We ran rev-vdW-DF2 on an ordered monolayer of the alkene C20H40 (C-H* + R-CH=CH2 → C-CH2CH2R*, R = octadecyl) on fully H-terminated diamond (111), i.e. one H atop each top-layer C (3.65 molecules per nm², 1 per cell) (remark: this kind of calculation missed its lab check; such tilts were far too large) and found that its chain tilt θt away from the perpendicular to the surface is 48 degrees.

We ran ωB97M-V//ωB97X-D3(BJ) on the gas-phase reaction between Ti(CH₃)Cl₃ and atomic Cl yielding Ti(CH₂)Cl₃ and HCl by abstraction (remark: this method missed its lab check on activation energies) and found that its doublet TS enthalpy relative to isolated reactants (T = 298 K) is 0.5 kJ mol⁻¹.

We ran DFT-HSE06 on Zr_Hf–Sr_Hf in baddeleyite-type hafnia (charge -1, spin 1/2, about C1 symmetry, nucleus: Sr with 7 O at 2.28 to 2.48 Å, part of the defect, 2.37 Å from the atom with the most spin) (remark: the isotropic part lacks core polarization) and found that its isotropic ⁸⁷Sr hyperfine coupling constant is -17.1 MHz and its axial hyperfine constant b(⁸⁷Sr) (with A∥ = a + 2b) is -5.60 MHz.

When an oxygen vacancy (V_O) in the vicinity of the β-Ga₂O₃(-201)/amorphous SiO₂ interface (0.9 Å into the β-Ga2O3 from interface 2, at a site bonded to 3 Ga, Fermi level at the VBM of β-Ga2O3, against O2 molecules) is calculated with HISS (remark: one site in one model; not converged with the cell's size; not checked against measurements), the E_form(q = +2) is -1.66 eV.

When the point defect Li_Mo in molybdenum mononitride (MoN) (Pnma, #62) is calculated with RPBE on r²SCAN geometries (remark: not checked against measurements; the perfect host can distort, which makes this less sure), the dissolution energy of Li with elemental bulk Li and Mo as reference states is -0.98 eV.

We ran RPBE//r²SCAN+rVV10 on the reaction Ag* + Cl* + CH3OH(g) → Ag vacancy + Ag(OCH3)(g) + HCl(g) at a top Ag atom (originally bonded to 4 Cl) on AgCl(100) facet (1.81 nm² cell) (remark: r2SCAN+rVV10 missed its lab check on which materials etch; the whole slab distorted, so it may not be the real surface) and found that its overall reaction energy per removed atom is 2.40 eV.

We ran ωB97X-D3(BJ) on the prereaction complex for gas-phase formation of Mo(CH₃O)₂Cl₃ and HCl from Mo(CH₃O)Cl₄ and CH₃OH by protonolysis (doublet) and found that its S − ΣS(free reactants) at 298 K, 1 bar is -172.3 J/(mol K), its overall charge on the first reactant's atoms by Hirshfeld (stockholder) partitioning is -0.19 e and its total spin population on the atoms of the first reactant is 1.00.

We ran ωB97M-V/SMD//B3LYP-D4 with no outer waters on the aqueous conversion of [Bi(C2H3N3)2(H2O)6]³⁺ (square antiprismatic, singlet, ligand bound by 2 ring N, protonated at ring N ×2) to [Bi(C2H3N3)2(H2O)7]³⁺ (capped square antiprismatic, singlet, ligand bound by 2 ring N, protonated at ring N ×2) (balanced by liquid water; ligand, in any protonation state: 1,2,4-triazole) (remark: not checked against measurements) and found that its standard-state Gibbs free energy change (25 °C) is 6.3 kJ mol⁻¹.

We ran harmonic transition-state theory on RPBE//rev-vdW-DF2 on Al(C₂H₅)F* dissociation to Al(C₂H₅)* + F* on the RuAl(110) surface exposing both Al and Ru and found that its lg(k_fwd/s⁻¹) at 200 °C is 8.6, its lg(k_fwd/s⁻¹) at 300 °C is 9.6, its lg(k_fwd/s⁻¹) at 400 °C is 10.2 and its log10 of the reverse rate constant in s⁻¹ at 300 °C, per site at unit coverages is 13.1.

We ran r²SCAN molecular dynamics on the recoil ejection of Zn from the surface of rearranged amorphous InGaZnO₄ with OH, then modified by adding 3.4 HF per nm² (kick along the outward normal to the Zn atom, which has 3 Zn-O and 1 Zn-F bonds to the surface and lies 1.29 Å below the highest atom, 1.16 nm² cell at 0 K, one trajectory after a recoil of 10.38 eV, the departing fragment being the kicked atoms with any ligands that hung on them, less any that have broken away) (remark: may be off, as the trajectory didn't conserve energy well; a learned potential made the glass) and found that its restoring (binding) force on the ejecting fragment at 10.3 fs is 1.70 eV/Å, its restoring (binding) force on the ejecting fragment at 19.3 fs is 2.79 eV/Å, its restoring (binding) force on the ejecting fragment at 29.8 fs is 4.36 eV/Å, its restoring (binding) force on the ejecting fragment at 41.8 fs is 5.26 eV/Å, its restoring (binding) force on the ejecting fragment at 58.3 fs is 5.42 eV/Å and its restoring (binding) force on the ejecting fragment at 104.82 fs is 1.68 eV/Å.

We ran optB88-vdW//rev-vdW-DF2 on the reaction Rh(acac)(CO)2* → Rh(CH3C(O)CHC(CH2)O)(CO)2* + H* on Rh(100) (acac: acetylacetonate) (remark: the same calculation in rev-vdW-DF2 missed its lab check) and found that its reaction barrier measured from the adsorbed reactant is 0.53 eV and its Ea,app (from the gas-phase reactant) is -3.47 eV.

When the band of the S-H stretch of weakly hydrogen-bonded SH2 bonded to Zn (the highest in wavenumber of 3 such; one mode per cell) at the reacting site before the step S-H* + SiMe3(NMe2) → S-SiMe3* + HNMe2 on zinc-blende ZnS(110), with one H2S for each top Zn, a third of them split into SH and H (1.2 nm² cell) is calculated with DFT-PBEsol, the mean bond length ⟨r⟩ of the stretching bonds is 1.388 Å.

We ran collision-limit rate theory on ωB97M-V//ωB97X-D3(BJ) on the gas-phase reaction Ni(allyl)Cp + GeH₄ → NiHCp + GeH₃CH₂CHCH₂ (remark: not checked against measurements; no saddle was found, and the real rate may be far lower; needs a change of spin, so may be far slower; a second search found a slower path, over a saddle) and found that its upper bound on log10(k∞/cm³ molecule⁻¹ s⁻¹) on the singlet surface at 100 °C is -20.4, its upper bound on log10(k∞/cm³ molecule⁻¹ s⁻¹) on the singlet surface at 200 °C is -17.3, its upper bound on log10(k∞/cm³ molecule⁻¹ s⁻¹) on the singlet surface at 300 °C is -15.2 and its upper bound on log10(k∞/cm³ molecule⁻¹ s⁻¹) on the singlet surface at 400 °C is -13.8.

When the etch step *RuO + *Cl → RuOCl(g) (the Ru is an adatom, and takes Cl from the terrace) on Ru(10-10) at a terrace loading of 1.1 Cl/nm² (0.92 nm² cell) is calculated with RPBE//r²SCAN+rVV10 (remark: not checked against measurements; its electronic state is in doubt; r2SCAN+rVV10's magnetism here may be an artefact; the open-shell product is less sure), the overall reaction energy to the desorbed products is 5.09 eV, the E_des of the gaseous product is 5.03 eV and the desorption energy of the gas-phase product from its most stable adsorbed configuration found is 5.41 eV.

When an O atom (bonded to 2 In and 2 Zn; 3.40 Å from the defect) at an O vacancy holding one H (charge -1; as H on metal; the missing O was bonded to 2 In, 1 Ga and 1 Zn; nearest metals Ga at 2.1 Å, In at 2.1 Å, Zn at 2.5 Å, In at 2.5 Å and In at 3.6 Å) in amorphous phase of In-Ga-Zn-O with 3:2:1 cation stoichiometry is calculated with HSE06 on r²SCAN geometries (remark: such values missed their lab check; a learned potential made the glass; metals trap two of the electrons, and in HSE06 such forms are almost never as stable as charge +1; includes a lasting rearrangement of the glass), the oxygen-17 quadrupolar coupling C_Q is 2.06 MHz.

We ran DFT-HSE06 on Sbᵢ migration in zinc-blende gallium(III) arsenide (path: the lowest for long-range travel, charge +1) (remark: a rival form or path lies close; the same calculation in r2SCAN missed its lab check) and found that its lowest eigenvalue of the saddle-point elastic dipole tensor relative to the orientation-averaged ground state (positive for lattice expansion) is -7.1 eV, its intermediate principal value of the saddle-point elastic dipole tensor relative to the orientation-averaged ground state (positive = expansive) is -1.2 eV and its maximum eigenvalue of the elastic dipole difference P_saddle − ⟨Pgs⟩, with ⟨ ⟩ the average over orientations (positive = expansive) is 3.7 eV.

When nitrogen on the oxygen site near the interface of a-SiO₂ on a-InGaZnO₄ (3.0 Å into the amorphous InGaZnO4 from interface 1) is calculated with TASK (remark: one site in one model; includes a wider rearrangement of the stack; an unsure charge correction; the same calculation in HSE06 missed its lab check), the +5/-1 trap level above the valence band edge of amorphous InGaZnO₄ is 1.40 eV.

When MoCl₅ adsorbate on a hydroxylated Y₂O₃(111) surface (bixbyite structure) with a bridging OH coverage of 3.1 per nm² (coverage 0.52 per nm², intact) is calculated with r²SCAN+rVV10 (remark: not checked against measurements; at best metastable, as a reacted form is lower in r2SCAN+rVV10; a bond of the surface opens), the adsorbate binding energy Eb (more negative = stronger binding) is -3.99 eV.

When a Zn atom (bonded to 5 O; 3.00 Å from the defect) at interstitial H (charge +1; as a hydroxyl; nearest metals In at 2.4 Å, Zn at 2.4 Å, In at 2.7 Å, Zn at 2.7 Å and In at 2.7 Å) in amorphous In-Zn oxide (In:Zn = 1:1) is calculated with HSE06 on r²SCAN geometries (remark: such values missed their lab check; a learned potential made the glass), the ⁶⁷Zn C_Q is -35.6 MHz.

When an H atom (of a hydroxyl; nearest O at 0.982 and 1.80 Å; its O has Ga at 1.92 Å (which has 4 O), Zn at 2.03 Å (4 O), Zn at 2.25 Å (5 O)) at an O vacancy holding two H (charge +2; as one H on metal and a hydroxyl; the missing O was bonded to 4 Zn; nearest metals Zn at 1.8 Å, Zn at 1.9 Å, Zn at 2.1 Å, Zn at 2.4 Å and Zn at 3.4 Å) in amorphous GaZnO_x (Ga/Zn = 1/2) is calculated with DFT-r2SCAN (remark: such values missed their lab check, which had only other elements; a learned potential made the glass), the ²H QCC (C_Q) is 0.236 MHz and the EFG asymmetry parameter η is 0.08.

When CH3 adsorbed on Ir(111) precovered with 2.5 Me-amd per nm² (1.61 nm² cell, Me-amd: N,N'-dimethylacetamidinate) is calculated with rev-vdW-DF2, the total net Bader charge summed over the adsorbate atoms is -0.20 e, the Δφ on adsorption is 0.01 eV and the highest harmonic vibrational frequency of the adsorbate is 2988 cm^-1.

When the point defect Ti_Ga in beta-gallium(III) oxide (charge 0, spin 1/2, on the Ga site with 6 O at a mean 2.00 Å, about Cs symmetry, nucleus: Ga with 6 O at 1.93 to 2.07 Å, 3.07 Å from the atom with the most spin, mean of 2 alike) is calculated with DFT-HSE06 (remark: the isotropic part lacks core polarization), the ⁶⁹Ga A-tensor eigenvalue of least magnitude is 122 MHz, the middle principal value of A(⁶⁹Ga) by magnitude is 123 MHz and the gallium-69 hyperfine parameter along the principal axis of strongest coupling is 127 MHz.

We ran LC-ωPBE-D3(BJ)/SMD//B3LYP-D4 on the aqueous oxidation of the Si-H bond of SiH(NH2)2-H (a cluster model of hydrogen-rich nitride or polysilazane) by H2O2 (3 further explicit waters, etchant at 1 mol/L, multistep oxidation) (remark: this method missed its lab check; in ωB97M-V/SMD it lies below a neighboring minimum, so is no barrier from that side) and found that its free energy of the second transition state (2 hydrogen transfers) with respect to the isolated reactants at 25 °C is 39.8 kJ mol⁻¹.

We ran B3LYP-D4/C-PCM with no outer waters on [Bi(C₄H₅O₆)(H₂O)₇]²⁺ dissolved in water (square antiprismatic, singlet, ligand bound by 1 carboxyl O, protonated at alcohol O ×2 and carboxyl O; ligand, in any protonation state: L-tartrate) and found that its Bi–O(carboxyl) bond length is 2.400 Å, its minimum Bi–O(H2O) bond distance is 2.502 Å and its longest Bi–OH2 bond length is 2.578 Å.

We ran r²SCAN+rVV10 on the Nb_3 cluster on a 1T-PtSe₂ monolayer (lowest form found, unreacted with the surface) (remark: this method missed its lab check; an atom lies within the surface; includes the cost of undoing the adatoms' reaction with the surface; includes a reaction with the surface; rests on an intact structure that is metastable against reacting with the surface) and found that its energy per atom to break the cluster up completely into isolated adatoms on the surface is -1.63 eV.

When C_O–As_Si in alpha-quartz silicon dioxide (net spin 2 μB at charge +3 and 1 μB at charge +2, in a metastable form at charge +2) is calculated with DFT-r2SCAN (remark: it has rearranged away from the named sites; one charge is never the lowest (negative U); the same atoms are lower as another defect; the spin is unsure; the pair isn't bound at some charges; an unsure charge correction; this method missed its lab check), the ε(3+/2+) − Ev is 0.07 eV and the Ec − ε(3+/2+) is 6.53 eV.

When the gas-phase ligand exchange Rh(acac)(cod) + Al(CH3)2Cl → Rh(cod)Cl + Al(acac)(CH3)2 (acac: acetylacetonate, cod: 1,5-cyclooctadiene) is calculated with ωB97X-D3(BJ), the ΔSr(T = 298 K, P = 1 bar) is 7.3 J/(mol K) and the ΔZPE of reaction is 0.1 kJ mol⁻¹.

When the protonolysis reaction WBr₃Cl₂(g) + HCl(g) → WBr₂Cl₃(g) + HBr(g) is calculated with ωB97X-D3(BJ), the W–Cl internuclear separation for the new bond in the first-listed product is 2.22 Å, the W–Cl Mayer bond order in the first product (new bond) is 1.24, the W Hirshfeld charge (first product) is 0.46 e, the length of the new hydrogen–bromine bond in the second reaction product is 1.42 Å and the second-product Mayer bond order for the newly created H–Br bond is 0.99.

We ran DFT-r2SCAN on a Zn atom (bonded to 4 O; 2.65 Å from the defect) at interstitial H (charge -1; as a hydroxyl; nearest metals Zn at 2.3 Å, Zn at 2.4 Å, Ga at 2.5 Å, Ga at 2.6 Å and Zn at 2.7 Å) in amorphous phase of In-Ga-Zn-O with 2:3:1 cation stoichiometry (remark: not checked against measurements; a learned potential made the glass; metals trap two of the electrons, and in HSE06 such forms are almost never as stable as charge +1; without the cell's charged background, about 0.2 eV higher per unit of positive charge; with the core hole its sign may differ) and found that its initial-state ΔBE(Zn 1s) vs. the Zn mean in the defect-free film is 0.00 eV and its defect-induced initial-state shift in the Zn 1s binding energy of the same atom is 0.00 eV.

When one P atom captured by the Mo monovacancy in molybdenum disilicide (MoSi₂) (I4/mmm, #139) (P next to 7 Si and 1 Mo, including the vacancy's formation, P taken from PH3 with release of H2, removed Mo referred to the pure element) is calculated with PBEsol on rescaled r²SCAN geometries (remark: not checked against measurements; vacancy energies converge slowly with the cell's size in this crystal), the dissolution energy neglecting zero-point vibrations is 5.21 eV and the solution energy including r2SCAN zero-point energy is 5.03 eV.

We ran ωB97M-V/SMD//B3LYP-D4 on the aqueous cleavage of the Si-O bond of Si(OSi(OH)3)2F-OSi(OH)3 (a cluster model of SiO2) by water (helped by H3PO4) (3 further explicit waters, etchant at 1 mol/L, associative path) (remark: this method missed its lab check) and found that its electronic energy ΔE of the product complex referenced to the free reactants is -31.4 kJ mol⁻¹.

We ran PBEsol on r²SCAN geometries on the point defect Pt_N in diniobium nitride (Nb₂N) (P-31m, #162) (the lowest of the inequivalent sites) (remark: not checked against measurements) and found that its heat of solution of platinum (references: bulk Pt, N₂) is 7.18 eV.